DFT results

compound, space group, theory, remark, maximum zone-center phonon frequency (no LO-TO splitting) [cm-1]
Li6NCl3, No. 164, PET-OMat-S (machine-learned potential), without LO-TO splitting, 684
ZrCoGa2, No. 63, DFT-PBEsol, without LO-TO splitting, 274
Y3CoAl3Sn2, No. 189, DFT-PBEsol, without LO-TO splitting, 340
ScPdAuZn, No. 216, DFT-PBEsol, without LO-TO splitting, 231
In3GaTe4, No. 166, PET-MAD-S 1.6 (machine-learned potential), without LO-TO splitting, 131
Cu2Ru3O8, C2/m, MACE-MPA-0 (machine-learned potential), doubtful: it relaxed to a cell whose proportions differ from the given one's by over 8%; without LO-TO splitting, 613
Mn4FeNi5, C2/m, MEAM (force field), without LO-TO splitting, 316
SrZnO2 (strontium zinc oxide), No. 152, DFT-PBEsol, without LO-TO splitting, 625
GdCr2Si2, I4/mmm, PET-OMat-S (machine-learned potential), without LO-TO splitting, 393
BaIr2In5, No. 71, PET-MAD-S 1.6 (machine-learned potential), without LO-TO splitting, 238
RuNi4Al5, No. 83, MACE-MPA-0 (machine-learned potential), without LO-TO splitting, 371
PdNiCuIn2, No. 156, MACE-MPA-0 (machine-learned potential), without LO-TO splitting, 218
CuAl4, No. 166, DFT-PBEsol, without LO-TO splitting, 312
LaRhSi2, No. 63, DFT-PBEsol, without LO-TO splitting, 370
Ba2CaS3, No. 71, PET-MAD-S 1.6 (machine-learned potential), without LO-TO splitting, 233
Ba2Pd6SiAs, No. 166, DFT-PBEsol, without LO-TO splitting, 426
PtSnNb2S8, No. 6, rVV10, without LO-TO splitting, 358
LaPtAlSi2, No. 107, PET-OMAD-S (machine-learned potential), without LO-TO splitting, 367
As2SSe2, No. 166, PBEsol+D3(BJ), without LO-TO splitting, 267
InSnSe3, No. 2, PET-OMat-S (machine-learned potential), without LO-TO splitting, 187
Ta4Mo3, No. 166, SevenNet-l3i5 (machine-learned potential), without LO-TO splitting, 198
Zr6NO2, Pnnm, MACE-MPA-0 (machine-learned potential), without LO-TO splitting, 446
Cd5SeTe4, No. 119, MACE-MPA-0 (machine-learned potential), without LO-TO splitting, 170
Ta3Pt4, I4/mmm, DFT-PBEsol, without LO-TO splitting, 187